First-principles data

Zr$_2$Te (No. 12) was studied in r²SCAN+rVV10, where its ⟨ε$_2$^inter⟩ (800–2500 nm) equals 29.